mBJ gives Sr2SnTiO6 in Fm-3m a conduction-band effective mass of 0.47 mₑ.